single Co atom on freestanding pristine monolayer 1T-PtS₂ by r²SCAN+rVV10 (remark: not checked against measurements; a trap on the path costs more to leave) => penetration barrier through the sheet from the landing site 1.62 eV
cubic InP (space group No. 216), C_In at the (111) CTB, rotation twin, charge state +1, relative to the same bulk site on the lower-energy side of the polar boundary by PBEsol on rescaled r²SCAN geometries (VASP) (remark: not checked against measurements; uncertain by about 0.005 eV from the potential step across the fault) => E_site (hexagonal stacking, 1.3 Å from the fault midplane toward the anion face) 0.042 eV, site energy at 2.1 Å from the fault center toward the cation face (cubic stacking) -0.040 eV
the gas-phase reaction TeH(hmds) → TeH + hmds, hmds: bis(trimethylsilyl)amido by CCSD(T)//PBE0-D3(BJ) (remark: not checked against measurements; spin-orbit coupling is treated only roughly) => bond strength as the dissociation enthalpy at T = 298 K 234.5 kJ/mol
gas-phase dissociative electron attachment e⁻ + Se(NMe2)2 → Se(NMe2) + NMe2⁻ by ωB97M-V//ωB97X-D3(BJ) (remark: not checked against measurements) => 0 K thermochemical limit for the reaction 1.31 eV
isolated O⁰–Ca⁰ atom pair, most stable electronic state found by scalar-relativistic r²SCAN => relative energy E_rel of the second-lowest vs. the lowest electronic configuration found at 0.1 Å 0.16 eV, relative energy E_rel of the second-lowest vs. the lowest electronic configuration found at 0.125 Å 0.34 eV, relative energy E_rel of the second-lowest vs. the lowest electronic configuration found at 0.15 Å 0.80 eV, relative energy E_rel of the second-lowest vs. the lowest electronic configuration found at 0.2 Å 0.90 eV, relative energy E_rel of the second-lowest vs. the lowest electronic configuration found at 0.25 Å 0.84 eV, relative energy E_rel of the second-lowest vs. the lowest electronic configuration found at 0.4 Å 0.94 eV
the gas-phase reaction GeCl3(OEt) → GeCl2(OEt) + Cl by a collision-limit estimate on PBE0-D3(BJ) (remark: not checked against measurements) => log₁₀ of the upper-bound high-pressure-limit rate coefficient in s⁻¹ at 200 °C -23.5, log₁₀ of the upper-bound high-pressure-limit rate coefficient in s⁻¹ at 300 °C -16.4, log₁₀ of the upper-bound high-pressure-limit rate coefficient in s⁻¹ at 400 °C -11.4
OH-terminated amorphous InGaZnO₄ (6.9 OH/nm²), reaction O-InCl2* + H2O → O-InCl(OH)* + HCl (co-reactant's ligand exchange; following O-H* + InCl3 → O-InCl2* + HCl; the grafted In is bonded to three O of the surface), lateral cell area of 1.16 nm² by r²SCAN+rVV10 (remark: one patch of a glass that a learned potential made) => new In-O bond length in the product 2.11 Å
H-passivated Si(100)-2×1 with each dimer atom bonded to one H, full inhibitor layer of butylphosphonic acid (bound by BuPO3H2 + H* → PC4H10O3* + H2), 1.18 nm² supercell, coverage of 5.1 molecules/nm² by r²SCAN+rVV10 (remark: this layer may not form) => average length of the O–Si bonds anchoring the molecules to the surface 1.68 Å, difference in cell dipole moment, inhibited minus uninhibited surface (positive if its positive end points outward) 0.43 e Å
ZrO₂ (polar orthorhombic Pca2₁) doped with Pb on 6.25% of the cation sublattice and charge-balanced by vacancies on 3.12% of O sites, fully relaxed Zr₃₀Pb₂O₆₂ supercell, one special quasi-random structure by HSE06 hybrid DFT (remark: not checked against measurements) => calculated VBM–CBM gap (counting any defect levels) 3.97 eV
clean Ge-terminated Si(001)-(2×1), reaction C (adatom) + Ge (top layer) → C (top layer) + Ge (adatom) (incorporation of an adatom), lateral cell area of 2.36 nm² by RPBE//r²SCAN+rVV10 (remark: not checked against measurements; includes a rearrangement of the surface) => incorporation energy (negative if favourable) -1.42 eV
gaseous SiMe⁺, singlet, cation of: methylsilicon by ωB97X-D3(BJ) => Si–C distance 1.805 Å
Ge4Se3S (space group P-1), interstitial Cl, an ordered alloy, with the pure elements as reservoirs by rev-vdW-DF2 with HSE06 band edges (remark: a lower state may be missing; not converged with the cell's size; not checked against measurements) => ΔHf (EF = E_VBM + Eg/2) -0.12 eV, favored charge state for the Fermi level at the gap center -1 e